Simulation summary

r²SCAN predicts that the (111) surface of Heusler Pd2HfAl in Fm-3m has a γ_surf of 1.73 J m-2.
GGA-PBEsol gives the (110) surface of La4As3 in I-43d a γ_surf of 1.04 J m-2.
r²SCAN predicts that the (302) surface of CaY2S4 in Pnma has a γ_surf of 0.69 J m-2.
r²SCAN predicts that the (110) face of magnesium cadmium zinc telluride MgCdZn2Te4 in I-4, no. 82 has a γ_surf of 0.32 J m-2.
r²SCAN gives the (111) Ag2CdSnSe3S surface in Cm, no. 8 a γ_surf of 0.38 J m-2.
r²SCAN gives the (100) La2SbO2 surface in I4/mmm, no. 139 a γ_surf of 0.72 J m-2.
r²SCAN predicts that the (001) face of FePd6Au intermetallic in P4/mmm, no. 123 has a γ_surf of 1.49 J m-2.
r²SCAN predicts that the (11-20) face of Ni2Al intermetallic in P-3m1, no. 164 (NSP calculation) has a γ_surf of 2.06 J m-2.
r²SCAN gives the (130) surface of TiV2GeN in Cmcm a γ_surf of 1.46 J m-2.
r²SCAN gives the (110) face of Pd8Al intermetallic in I4/mmm, no. 139 a γ_surf of 1.65 J m-2.
r2SCAN+rVV10 gives the (100) surface of Mg2Cd3Se5 in Cmc21 a γ_surf of 0.50 J m-2.
r2SCAN+U gives the (201) face of magnesium nickel oxide Mg7NiO8 in P4/mmm, no. 123 a γ_surf of 1.49 J m-2.
r2SCAN+rVV10 gives the (211) surface of AgCu2SbSe4 in I-4 a γ_surf of 0.43 J m-2.
r²SCAN gives the (100) surface of CaAl4O7 in C2/c a γ_surf of 0.93 J m-2.
r²SCAN predicts that the (10-11) Mn3SiC surface in R-3m, no. 166 has a γ_surf of 1.41 J m-2.
r²SCAN gives the (211) surface of NiPt8 in I4/mmm a γ_surf of 1.94 J m-2.
r²SCAN predicts that the (101) tetragonal Na2ZnSnS4 surface (remark: perhaps lowered by a distortion) has a γ_surf of 0.41 J m-2.
r²SCAN gives the (10-1) face of Rh16Pt7Cu intermetallic in Cm, no. 8 a γ_surf of 2.49 J m-2.
r2SCAN+rVV10 gives the (01-12) face of cadmium tin fluoride CdSnF6 in R-3, no. 148 a γ_surf of 0.49 J m-2.
r2SCAN+rVV10 gives the (102) Ag2MgSiTe4 surface in I-42m, no. 121 a γ_surf of 0.42 J m-2.
r²SCAN predicts that the (211) A-site-ordered perovskite calcium copper ruthenate surface has a γ_surf of 1.52 J m-2.
r²SCAN predicts that the (510) face of nickel gallium germanide Ni4GaGe3 in Cm, no. 8 (NSP calculation) has a γ_surf of 1.43 J m-2.
GGA-PBEsol gives the (10-10) Nb3AsTe3 surface in P63/m, no. 176 a γ_surf of 0.88 J m-2.
r2SCAN+rVV10 predicts that the (301) face of zirconium nitride Zr2N in P42/mnm, no. 136 has a γ_surf of 2.46 J m-2.
r²SCAN gives the (10-11) Lu5Si3N surface in P63/mcm, no. 193 a γ_surf of 1.51 J m-2.
r²SCAN predicts that the (01-12) face of La3Ga4 intermetallic in R-3, no. 148 has a γ_surf of 0.86 J m-2.
r²SCAN gives the (230) Mg2GaPN4 surface in Pc, no. 7 (remark: may be polar) a γ_surf of 1.79 J m-2.
r²SCAN predicts that the (101) face of ytterbium silicide YbSi3 in I4/mmm, no. 139 has a γ_surf of 1.07 J m-2.
r²SCAN predicts that the (0001) surface of Ba7SrPt8Te8O48 in P312 (remark: may be polar) has a γ_surf of 1.77 J m-2.
r²SCAN gives the (-111) surface of Bi16GeO19(SO3)7 in P1 a γ_surf of 0.49 J m-2.
r2SCAN+rVV10 gives the (01-1) face of mercury cadmium vanadium telluride Hg8Cd3VTe12 in P1, no. 1 (remark: perhaps lowered by a distortion) a γ_surf of 0.37 J m-2.
r²SCAN gives the (210) surface of HfVAs in Pnma a γ_surf of 1.68 J m-2.